| compound | space group | case | experiment | theory | remark | formation enthalpy [eV per atom] |
|---|---|---|---|---|---|---|
| rhombohedral TaAsCl | R3m | - | - | PBE+D3(BJ) | - | -0.49 |
| zinc-blende CdTe | F-43m | - | formation enthalpy = -24 kcal/mol (300 K) | r2SCAN+D3(BJ) | - | -0.52 |
| monoclinic lead zirconium niobium oxide (Pb3ZrNb2O9) | Cm | - | - | GGA-PBE | doubtful: it includes the strain energy of another functional's geometry | -2.27 |
| trigonal nickel zinc indium antimonide (NiZnInSb) | P3m1 | - | - | SevenNet-0 (machine-learned potential) | - | -0.18 |
| monoclinic LiAg2 intermetallic | P2/m | - | - | revTPSS | doubtful: it includes the strain energy of another functional's geometry | -0.09 |
| Ca2Ge | P63/mmc | - | - | SevenNet-0 (machine-learned potential) | - | -0.56 |
| tetragonal magnesium cadmium tin oxide (Mg2CdSnO4) | P4mm | - | - | GGA-PBE | - | -1.62 |
| ZnCd3S3Se | P1 | P1 order with 42% unlike pairs | - | SevenNet-0+D3(BJ) (machine-learned potential) | - | -0.68 |
| monoclinic Pb3Se2Te | C2/m | C2/m ordered phase | - | LDA | doubtful: it includes the strain energy of another functional's geometry | -0.44 |
| tetragonal Hf2CS2 | I4/mmm | - | - | PBE+D3(BJ) | - | -0.91 |
| monoclinic Ni7AuIn4 intermetallic | P2/m | - | - | MACE-MPA-0 (machine-learned potential) | - | -0.07 |
| cubic samarium cobalt nickel boride (Sm2Co12Ni9B6) | Fm-3m | - | - | GGA-PBE | - | -0.23 |
| monoclinic InScSi2O7 | C2 | - | - | GGA-PBE | - | -2.71 |
| hexagonal titanium cobalt silicide (TiCoSi) | P-62m | - | - | SevenNet-0 (machine-learned potential) | - | -0.84 |
| GaAlP2 | R3m | R3m order with 25% unlike pairs | - | GGA-PBE | - | -0.53 |
| tetragonal SnSrO3 | I4/mcm | - | - | PBE+D3(BJ) | doubtful: it includes the strain energy of another functional's geometry | -2.32 |
| LiBe2BO3F2 | R32 | - | - | GGA-PBEsol | - | -2.76 |
| tetragonal ordered ZnS0.6Se0.4 | I-4m2 | - | - | GGA-PBEsol | - | -0.76 |
| hexagonal scandium hafnium silicide (ScHfSi) | P63/mmc | - | - | GGA-PBE | doubtful: it includes the strain energy of another functional's geometry | -0.48 |
| InGa2Al3N6 | Cm | - | - | PBEsol+D3(BJ) | doubtful: it includes the strain energy of another functional's geometry | -0.92 |
| hexagonal TiMoCo6 intermetallic | P-6m2 | - | - | optB86b-vdW | - | -0.21 |
| orthorhombic lithium bismuth manganese oxide (LiBiMnO4) | Imma | - | - | PBE+U | - | -1.79 |
| TaWTe4 | P-6m2 | - | - | MACE-MPA-0 (machine-learned potential) | doubtful: it includes the strain energy of another functional's geometry | -0.23 |
| orthorhombic ordered Hg0.5Zn0.5Te0.25Se0.75 | Fmm2 | - | - | GGA-PBE | - | -0.40 |